Calculated properties

crystal & symmetry & case & theory & remark & m$_e$* [m_0] \\
\hline
Ca$_2$MgP$_2$O$_8$ & R-3m & - & revTPSS & - & 0.45 \\
Mg$_4$ZnO$_5$ & Immm & - & r2SCAN meta-GGA & - & 0.36 \\
HfSSe & C2/m & sheet, 1 layer & GLLB-SC & - & 0.38 \\
Ge$_2$BiSb$_3$Te$_8$ & Pm & - & DFT-LDA & doubtful: the gap is so narrow that the bands may be inverted & 0.12 \\
YScTa2O8 & P2 & - & r2SCAN meta-GGA & doubtful & 1.89 \\
LaYGeI$_2$ & R3m & - & PBE+D3(BJ) & doubtful: the gap is so narrow that the bands may be inverted & 0.32 \\
Sc$_2$InAl$_3$N$_6$ & P31m & - & DFT (PBEsol) & - & 0.34 \\
Al$_3$InGaAs$_5$ & Pm & - & r2SCAN meta-GGA & - & 0.10 \\
Bi2Sb2S3Te3 & Cm & - & PBE+D3(BJ) & doubtful & 0.23 \\
3R-WS2 & R3m & sheet, 2 layers & GLLB-SC & doubtful & 0.32 \\
hexagonal GaS & - & atomically thin sheet, 1-layer-thick film & DFT-LDA & - & 0.51 \\
CdCl$_2$ & P-4m2 & atomically thin sheet, 1-layer-thick film & DFT-LDA & - & 0.58 \\